First-principles data

diamond cubic elemental silicon [Fd3̄m], oxygen–oxygen defect pair (Oᵢ–Oᵢ), Cs geometry, charge q = 0 by RPBE at r²SCAN's lattice => mean distance from O to 2 Si neighbours (for one of the defect's two O, 64-site cell, one k-point) 1.655 Å, mean distance from O to 2 Si neighbours (for the other of the defect's two O, 64-site cell, one k-point) 1.665 Å